hexagonal CsAgTe [P63/mmc, #194] / SevenNet-0 (machine-learned potential) / lowest optical phonon at the zone centre (negative if imaginary) 22.45 cm⁻¹
Ba3Hf2SnO9 [P-3m1] / PBEsol / lowest optical phonon at the zone centre (negative if imaginary) 89.59 cm⁻¹ / mean electronic relative permittivity 4.662 / mean lattice thermal conductivity at 300 K 5.513 W/(m K) / lattice thermal conductivity across the c axis at 300 K 5.635 W/(m K) / lattice thermal conductivity along the c axis at 300 K 5.269 W/(m K) / mean lattice thermal conductivity at 300 K with a single isotope of each element 5.535 W/(m K)
tetragonal CaAg2Sn [P4/mmm, #123] / PBEsol / lowest optical phonon at the zone centre (negative if imaginary) 52.33 cm⁻¹
trigonal MgHg5Se4Te2 [P3m1, #156] / PET-OMAD-S (machine-learned potential) / lowest optical phonon at the zone centre (negative if imaginary) 13.18 cm⁻¹